Calculated properties

compound & symmetry & case & theory & CBM depth below vacuum [eV] \\
\hline
jeppeite (K2Ti6O13) & C2/m & (100) facet, terminated by a half-occupied layer of O over K, from the bulk band edges & HSE06 hybrid DFT & 2.44 \\